First-principles data

According to r²SCAN+rVV10, the band of the O-H stretch of weakly hydrogen-bonded OH bonded to Si (the lower in wavenumber of 2 such; one mode per cell) at the reacting site before the step O-H* + RuCp2 → O-Ru(C5H5)* + CpH on α-cristobalite SiO2(101) slab bearing 4.9 single silanols (≡Si-OH) per square nanometer of surface (1.6 nm² cell) has an average interatomic distance in the bonds that stretch of 0.968 Å, a bond-parallel Cartesian force constant k∥ between the two bonded atoms of 47.1 eV/Å² and a hydrogen-bonding distance r(H···O) of 2.30 Å.

At the rev-vdW-DF2 level, the reaction Al(CH3CH(CH2)CH3)(hfac)* → Al(hfac)* + CH3CH(CH2)CH3* on Al/Cu-terminated θ-CuAl2(101) (hfac: hexafluoroacetylacetonate) (remark: this method missed its lab check) shows an activation energy (Ea) relative to the adsorbed reactant state of 0.87 eV.

At the r²SCAN on HSE06 geometries level, Zr-site W (W_{Zr}) in monoclinic ZrO2 (P21/c) (charge -1, spin 3/2, about C1 symmetry, nucleus: O with 3 Zr at 2.13 to 2.28 Å and 1 W at 2.20 Å, 2.2 Å from the atom with the most spin) shows a ¹⁷O nuclear quadrupole coupling e²Qq/h of -1.17 MHz and a spin density integrated over the atom's Voronoi cell of 0.078 electrons.

At the HSE06-D3(BJ)//r²SCAN+rVV10 level, the reaction Ti* + 4 F* + 2 HNMe2(g) → Ti vacancy + TiF2(NMe2)2(g) + 2 HF(g) at a top Ti atom (originally bonded to 4 O and 2 F) on fluorinated anatase TiO2(101), with 10.3 F per nm² (1.16 nm² cell) (remark: r2SCAN+rVV10 missed its lab check on which materials etch) shows an energy change of the overall reaction per etched atom of 5.28 eV.

According to r²SCAN+rVV10//rev-vdW-DF2, the reaction CH2CF2* → CHCF2* + H* on Rh(100) (remark: not checked against measurements) has a reaction energy relative to isolated adsorbed species, without coadsorbate interactions of -0.13 eV.

At the r²SCAN+rVV10 level, hydrogen-terminated diamond(100) (2×1), a single H on every dimer atom, after 1.0 HCl per nm² have adsorbed (1.01 nm² cell) (remark: a rebuilt layer, which a real surface needn't reach; this method missed its lab check on level shifts) shows an E_HOMO of the slab's top half (vs. vacuum level) of -4.76 eV and a conduction band minimum of the slab's upper half relative to vacuum of -0.55 eV.

According to LAK on r²SCAN geometries, an O atom (bonded to 2 In, 1 Ga and 1 Zn; 2.73 Å from the defect) at an O vacancy with one H 3.1 Å away (charge -1; as H on metal; the missing O was bonded to 1 In, 2 Ga and 1 Zn; the metals nearest to the vacant site are Zn at 1.6 Å, In at 2.0 Å, Ga at 2.3 Å, In at 3.2 Å and Ga at 3.4 Å) in amorphous InGaZnO4 of low density (5.24 g/cm³) (remark: such values missed their lab check; a learned potential made the glass; it may ionize in a larger cell; metals trap two of the electrons, and in HSE06 such forms are almost never as stable as charge +1) has a ¹⁷O quadrupole coupling constant (C_Q) of 2.56 MHz.

At the HISS level, W substituting for Ga, with H added, near the a-SiO2/a-InGaZnO4 interface (2.7 Å into the amorphous InGaZnO4 from interface 1) (remark: one site in one model; one charge is only metastable; the glass itself may hold the carrier; the passivant doesn't stay bonded at the defect; includes a wider rearrangement of the stack; an unsure charge correction; not checked against measurements) shows a (+4/+2) charge transition level above the VBM of amorphous InGaZnO4 of 3.82 eV.

According to DFT (r2SCAN), an Ir atom inserted into amorphous Si4O5N2 (charge +2, Fermi level at mid-gap, mean over cells' lowest sites) (remark: not checked against measurements; a learned potential made the glass) has a dissolution energy relative to bulk Ir of 6.04 eV and a solution energy relative to a free iridium atom of -1.06 eV.

According to HSE06+D3(BJ)//r²SCAN+rVV10, a single Y atom adsorbed on the pristine β-Si3N4(0001) surface (remark: the same calculation in r2SCAN+rVV10 missed its lab check on metal adatoms; the surface is metastable, as it has a lower form; one such structure, met by chance) has an adsorption energy from the free atom, once it has entered or rearranged the surface of -7.980 eV.

At the r²SCAN-D4/SMD//B3LYP-D4 with no outer waters level, the aqueous conversion of [Sn(SO4)(OH)(H2O)2]⁻ (distorted seesaw, singlet, ligand bound by 1 sulfuryl O) to [Sn(SO4)(OH)]⁻ (trigonal pyramidal, singlet, ligand bound by 2 sulfuryl O) (balanced by liquid water; ligand, in any protonation state: sulfate) (remark: not checked against measurements) shows a Gibbs energy change under standard-state conditions at 25 °C of -5.0 kJ mol⁻¹.

At the PBEsol on HSE06 geometries level, Ta on Al's site in α-Al2O3 (R-3c) (charge +1, spin 1/2, about C1 symmetry, nucleus: O with 3 Al at 1.86 to 2.04 Å and 1 Ta at 2.09 Å, 2.09 Å from the atom with the most spin) shows a ¹⁷O isotropic hyperfine coupling constant of -4.05 MHz, an anisotropic ¹⁷O hyperfine coupling constant b (A∥ = a + 2b) of -5.00 MHz, a ¹⁷O nuclear quadrupole coupling e²Qq/h of 2.63 MHz and a spin density integrated over the atom's Voronoi cell of 0.048 electrons.